DFT results

DFT (PBE) run on LiAgF₂ in No. 166, -2% uniaxial deformation along [1-100] finished: mean transverse strain = 0.461 %
PET-OMat-S (machine-learned potential) run on MoTeO₄ in No. 65 finished: lowest optical phonon at the zone centre (negative if imaginary) = -179.4 cm⁻¹
DFT (PBEsol) run on Ba₂FeNbO₆ in No. 123, -3% isotropic strain within the (110) plane (remark: not the ground state) finished: density of states within about 0.2 eV of the Fermi level = 0.272 states/eV per atom, spin polarisation near the Fermi level = -35.78 %, largest spin moment on one atom = 3.082 μB, energy relative to the unstrained cell = 20.99 meV/atom, mean in-plane stress, positive in tension = -8.617 GPa
DFT (PBEsol) run on ordered Ba₀.₅Sr₀.₅O in No. 123, pressure: 3 GPa finished: volume = 18.6 Å³/atom
DFT (PBEsol) run on GeSi₁₁ in No. 25, +2% uniaxial deformation along [010] finished: lattice constant a = 3.857 Å, lattice constant b = 11.83 Å, lattice constant c = 5.408 Å, density = 2.567 g/cm³, mean distance to the nearest neighbour = 2.363 Å, shortest distance from Ge to its first shell of neighbours = 2.392 Å
DFT (PBE) run on KCuNbN₂ in No. 115, +0.8% isotropic strain within the (100) plane finished: volume = 17.7 Å³/atom
DFT (PBEsol) run on rhombohedral LaAlO₃, +1% isotropic strain within the (0001) plane finished: strain normal to the (0001) plane = -0.474 %
r2SCAN meta-GGA run on BaPbNb₂O₆ in No. 225 finished: density of states within about 0.2 eV of the Fermi level = 0.327 states/eV per atom, shear modulus (Hill average) = 67.73 GPa, Young's modulus (Hill average) = 181.6 GPa, elastic constant C11 = 338.3 GPa, elastic constant C12 = 115.5 GPa, elastic constant C44 = 47.97 GPa